Q: What does r²SCAN give for ReMo2C3 in P-62m, no. 189?
A: The crystallographic density Dx is 11.25 g/cm^3, the formation energy ΔEcp relative to the most competing phases is 18 meV atom⁻¹, the cohesive energy is 7.05 eV/atom and the DOS(EF) is 0.24 per eV per atom.